{"compound": "Cs2VOF5 (100)", "space_group": "I4mm, tetragonal", "system": "t_film = 6.2 Å", "method": "PET-OMAD-S (machine-learned potential)", "γ_surf [J/m^2]": 0.11}
{"compound": "Ca2BiSb (11-20)", "space_group": "R3m, rhombohedral", "system": "t_film = 7.3 Å", "method": "HSE", "remark": "doubtful: it includes the strain energy of another functional's geometry", "γ_surf [J/m^2]": 0.70}
{"compound": "MoMn2B4 (100)", "space_group": "Immm, orthorhombic", "system": "t_film = 4.5 Å", "method": "PET-OMat-S (machine-learned potential)", "γ_surf [J/m^2]": 3.04}
{"compound": "YRu2 (10-10)", "space_group": "P63/mmc, hexagonal", "system": "t_film = 4.5 Å", "method": "HSE", "remark": "doubtful: it includes the strain energy of another functional's geometry", "γ_surf [J/m^2]": 1.89}